At the r2SCAN's bands fitted to HSE06's (with spin-orbit coupling) level, MgCdTeSe [#160] shows a band gap of the bands used, in HSE06 with spin-orbit coupling of 1.53 eV.
According to r2SCAN's bands fitted to HSE06's (with spin-orbit coupling), Cu2HgSiS4 [#121] (temperature: 600, bands: hse06, carriers: holes, doping: 19) has a band gap of the bands used, in HSE06 with spin-orbit coupling of 1.56 eV.
At the r2SCAN's bands fitted to HSE06's (with spin-orbit coupling) level, Ba2ZnSb2 [Ibam] shows a band gap of the bands used, in HSE06 with spin-orbit coupling of 0.60 eV.
At the r2SCAN's bands fitted to HSE06's (with spin-orbit coupling) level, BaLa2O4 [#227] shows a band gap of the bands used, in HSE06 with spin-orbit coupling of 4.81 eV.
According to r2SCAN's bands fitted to HSE06's (with spin-orbit coupling), AgCuZnSiTe4 [#82] has a band gap of the bands used, in HSE06 with spin-orbit coupling of 0.79 eV.
According to r2SCAN's bands fitted to HSE06's (with spin-orbit coupling), AgCuMgSiTe4 [#82] has a band gap of the bands used, in HSE06 with spin-orbit coupling of 1.44 eV.
At the r2SCAN's bands fitted to HSE06's (with spin-orbit coupling) level, cubic AlSb shows a band gap of the bands used, in HSE06 with spin-orbit coupling of 1.55 eV.
At the r2SCAN's bands fitted to HSE06's (with spin-orbit coupling) level, Sc3InS6 [#15] (temperature: 900, bands: hse06, carriers: holes, doping: 19) shows a band gap of the bands used, in HSE06 with spin-orbit coupling of 2.19 eV.
At the r2SCAN's bands fitted to HSE06's (with spin-orbit coupling) level, ordered InSe0.75S0.25 [#8] (temperature: 300, bands: hse06, carriers: electrons, doping: 19) shows a band gap of the bands used, in HSE06 with spin-orbit coupling of 1.27 eV.
At the r2SCAN's bands fitted to HSE06's (with spin-orbit coupling) level, BaCuSiTe3 [#7] shows a band gap of the bands used, in HSE06 with spin-orbit coupling of 1.95 eV.
According to r2SCAN's bands fitted to HSE06's (with spin-orbit coupling), Na2Sr3P4 [#14] has a band gap of the bands used, in HSE06 with spin-orbit coupling of 1.57 eV.
At the r2SCAN's bands fitted to HSE06's (with spin-orbit coupling) level, CuBe2GaTe4 [I-42m] shows a band gap of the bands used, in HSE06 with spin-orbit coupling of 1.37 eV.
At the r2SCAN's bands fitted to HSE06's (with spin-orbit coupling) level, NaSrAs [#189] shows a band gap of the bands used, in HSE06 with spin-orbit coupling of 1.56 eV.
At the r2SCAN's bands fitted to HSE06's (with spin-orbit coupling) level, TiGeO3 [#148] shows a band gap of the bands used, in HSE06 with spin-orbit coupling of 1.84 eV.
According to r2SCAN's bands fitted to HSE06's (with spin-orbit coupling), BaSr3Bi2O [I4mm] has a band gap of the bands used, in HSE06 with spin-orbit coupling of 0.68 eV.
At the r2SCAN's bands fitted to HSE06's (with spin-orbit coupling) level, HgBe2Se3 [#9] shows a band gap of the bands used, in HSE06 with spin-orbit coupling of 2.46 eV.